crystal	space group	functional	plasma frequency [eV]	rms Fermi velocity [×10⁵ m/s]	resistivity times mean free path [×10⁻¹⁶ Ω m²]	lowest plasma frequency [eV]	highest plasma frequency [eV]	resistivity times mean free path along best axis [×10⁻¹⁶ Ω m²]
intermetallic Ba2Cd3In	Cm, #8	r²SCAN	2.74	3.96	31.5	2.23	3.07	25.1